Computed values

Fe2O3 (iron oxide) [R-3c, #167], P(O) center, 1 in 24
functional: r²SCAN+rVV10
remark: doubtful: the cells may be in different spin or electronic states, so their differences needn't come from the stated change
net magnetic moment of the simulation cell (spin only): 69 μB

MgO (magnesium oxide) [Fm-3m, #225], Co(Mg) center, 1 in 27
functional: LDA+U+SOC
net magnetic moment of the simulation cell (spin only): 2.989 μB
largest local spin magnetic moment μ_spin: 2.700 μB
maximum absolute m_orb over all atomic sites: 1.092 μB